elemental antimony (space group R-3m), P21/m starting geometry by LDA (remark: doubtful) => DOS near EF (about ±0.4 eV) 0.426 states/eV per atom
ZrY2N2S2 (space group P-6m2) by PBE => effective mass of electrons 0.67 m₀
Zr4N4Cl3Br, sheet by HSE06 => theoretical E_gap 2.93 eV
GaB5N3P3 (space group P-6m2) by LDA => effective mass of electrons 0.32 m₀
Y2GaN3 (space group P3m1) by MACE-MPA-0 (machine-learned potential) => wavenumber of the lowest-lying optical phonon at the Brillouin zone centre (negative if imaginary) 56.62 cm⁻¹
half-Heusler FeTiTe by PBEsol => hole effective mass (harmonic mean over directions) 1.136 m₀, modulus of rigidity (Hill average) 82.21 GPa, E_Hill 211.1 GPa, C11 301.3 GPa, C12 93.57 GPa
ScN (space group P63/mmc), started as NiAs type by PBEsol => density ρ 4.236 g/cc, mean NN distance 2.264 Å, lattice parameter a 3.123 Å, c-axis length 5.475 Å, shortest interatomic distance involving Sc 2.264 Å; vs experiment: ScN (cubic, Fm-3m): density 4.21 g/cm³ (theoretical (fully dense) density)
Fe4Ni (space group Fmmm) by EAM (force field) => wavenumber of the lowest-lying optical phonon at the Brillouin zone centre (negative if imaginary) 27.85 cm⁻¹